Crystal	Symmetry	Case	Method	Remark	Result
InGaZnO4	P2/m	interstitial O next to interstitial O, Ga and Zn ordered in rows, charge -2, C1 symmetry, atom: the defect's O nearest to Ga, with 2 Ga and 1 Zn as neighbours	DFT (r2SCAN)	the structure may be metastable in r2SCAN; may depend on the cell's size and k-points	largest principal self-force constant with all other atoms frozen 33.0 eV/Å²; intermediate principal value of the onsite force-constant tensor Φii (all other atoms clamped) 19.1 eV/Å²; on-site force constant along the softest direction (all other atoms fixed) 6.78 eV/Å²
zinc-blende GaSb	F-43m	Cr on Ga's site	hybrid DFT (HSE06)	an unsure finite-size correction; spin-orbit coupling matters here, and is left out; less sure for a partly filled d or f shell; this method missed its lab check	acceptor ionization energy (0/−) 0.28 eV; (0/−) thermodynamic transition level below the conduction band edge 0.60 eV
tBuNH2 adsorbed on Si0.5Ge0.5(100)-(2×1), with one H on each dimer atom	-	coverage 0.82 × 10¹⁴ cm⁻², molecular state	r2SCAN+rVV10	not checked against measurements; one random arrangement of the alloy	adsorption energy E_ads (negative = exothermic) -0.35 eV
fluorinated wurtzite ZnO(10-10) with 11.9 F/nm²	-	reaction Zn(en)* + 2 F* → Zn vacancy + ZnF2(en)(g) (en = ethylenediamine) at a top Zn atom (originally bonded to 4 F and 1 O), lateral cell area of 1.34 nm²	ωB97M-V//r2SCAN+rVV10	not checked against measurements; the surface is metastable, as it has a lower form	E_des(etch product) 3.14 eV